When Na2PtIr2S6 in C2/m is calculated with r²SCAN, the VB1–VB2 splitting is 0.15 eV.
When PaHTeSe in R3m, rhombohedral is calculated with r²SCAN+rVV10, the VB1–VB2 splitting is 0.26 eV.
We ran r²SCAN+rVV10 on Cs<sub>3</sub>NbPoS<sub>3</sub> in R3m, rhombohedral and found that its VB1–VB2 splitting is 0.00 eV.
When BaCaTiO<sub>4</sub> in P2<sub>1</sub>/m, monoclinic is calculated with r²SCAN, the VB1–VB2 splitting is 0.18 eV.
When Sb2TeSe2 in Pnma is calculated with r²SCAN+rVV10, the VB1–VB2 splitting is 0.02 eV.
When Cs<sub>2</sub>ScBr<sub>5</sub> in I4mm, tetragonal is calculated with r²SCAN+rVV10, the VB1–VB2 splitting is 0.04 eV.
When CsRbPdH2 in R3m is calculated with r²SCAN+rVV10, the VB1–VB2 splitting is 0.54 eV.
When K<sub>2</sub>BaSnTe<sub>4</sub> in I-42m, tetragonal is calculated with r²SCAN+rVV10, the VB1–VB2 splitting is 0.17 eV.
When Rb<sub>2</sub>SrCr<sub>2</sub>O<sub>8</sub> in R-3m, rhombohedral is calculated with r²SCAN, the VB1–VB2 splitting is 0.01 eV.
When KSr<sub>2</sub>AcS<sub>4</sub> in P2/m, monoclinic is calculated with r²SCAN+rVV10, the VB1–VB2 splitting is 0.00 eV.
We ran r²SCAN+rVV10 on RbTbSeS in R3m, rhombohedral and found that its VB1–VB2 splitting is 0.00 eV.
When C<sub>13</sub>H<sub>24</sub>OS<sub>2</sub> in P2<sub>1</sub>, monoclinic is calculated with r²SCAN+rVV10, the VB1–VB2 splitting is 0.00 eV.
When spinel ZnIn<sub>2</sub>O<sub>4</sub> is calculated with r²SCAN, the VB1–VB2 splitting is 0.00 eV.
When C<sub>12</sub>H<sub>11</sub>ClN<sub>2</sub>O in P2<sub>1</sub>, monoclinic is calculated with r²SCAN+rVV10, the VB1–VB2 splitting is 0.01 eV.
When LiTl<sub>2</sub>AgSe<sub>2</sub> in Ibam, orthorhombic is calculated with r²SCAN+rVV10, the VB1–VB2 splitting is 0.28 eV.
When CsLiZrCl<sub>6</sub> in P-31c, trigonal is calculated with r²SCAN+rVV10, the VB1–VB2 splitting is 0.00 eV.
We ran r²SCAN on Cs<sub>2</sub>LiY(BH<sub>4</sub>)<sub>6</sub> in Fm-3, cubic and found that its VB1–VB2 splitting is 0.00 eV.
We ran r²SCAN on V<sub>4</sub>Rh<sub>5</sub>Sb<sub>5</sub> in I-4, tetragonal and found that its VB1–VB2 splitting is 0.05 eV.
When Rb2TeO3 in P-3 is calculated with r²SCAN, the VB1–VB2 splitting is 0.09 eV.
We ran r²SCAN+rVV10 on C<sub>13</sub>H<sub>15</sub>NO<sub>6</sub> in P-1, triclinic and found that its VB1–VB2 splitting is 0.00 eV.
We ran r²SCAN+rVV10 on CsRbTiSe<sub>2</sub>S in C2/m, monoclinic and found that its VB1–VB2 splitting is 0.00 eV.
When LaHgO<sub>2</sub>Br in P2<sub>1</sub>/m, monoclinic is calculated with r²SCAN, the VB1–VB2 splitting is 0.06 eV.
When BaSr<sub>5</sub>Te<sub>6</sub> in C2/m, monoclinic is calculated with r²SCAN+rVV10, the VB1–VB2 splitting is 0.00 eV.
We ran r²SCAN on MgPt(BO<sub>3</sub>)<sub>2</sub> in R-3, rhombohedral and found that its VB1–VB2 splitting is 0.46 eV.
We ran r²SCAN+rVV10 on CuAl<sub>5</sub>Te<sub>8</sub> in F-43m, cubic and found that its VB1–VB2 splitting is 0.12 eV.
We ran r²SCAN on Sr<sub>6</sub>N<sub>3</sub>Br<sub>2</sub>F in P-3m1, trigonal and found that its VB1–VB2 splitting is 0.00 eV.
When C<sub>10</sub>H<sub>18</sub>BrNO<sub>4</sub>S in P2<sub>1</sub>, monoclinic is calculated with r²SCAN+rVV10, the VB1–VB2 splitting is 0.00 eV.
We ran r²SCAN on Sn<sub>6</sub>NbOF<sub>15</sub> in Cc, monoclinic and found that its VB1–VB2 splitting is 0.10 eV.
We ran r²SCAN on Dy(SeO<sub>3</sub>)Cl in Pnma, orthorhombic and found that its VB1–VB2 splitting is 0.00 eV.
We ran r²SCAN on La2Bi4O9 in P-3c1 and found that its VB1–VB2 splitting is 0.00 eV.
When LiTaTe<sub>3</sub>O<sub>12</sub> in P1, triclinic is calculated with r²SCAN, the VB1–VB2 splitting is 0.01 eV.
When C<sub>10</sub>H<sub>10</sub>N<sub>2</sub>S<sub>6</sub> in P-1, triclinic is calculated with r²SCAN+rVV10, the VB1–VB2 splitting is 0.07 eV.